crystal, symmetry, system, theory, computed direct band gap [eV]
AgHg₂AlTe₄, #121, under 1.5 GPa pressure, GW (G0W0@r2SCAN), 1.046